Calculated properties

hexagonal NaS7SiY3 in #173 by r²SCAN → bulk modulus 68 GPa
Cs2PuCl6 in P-3m1 by r2SCAN+rVV10 → effective density of valence states at 300 K 2.7e+20 per cm³, distance to the next valence band of its spin 0.00 eV, distance to the valence top of the other spin 0.73 eV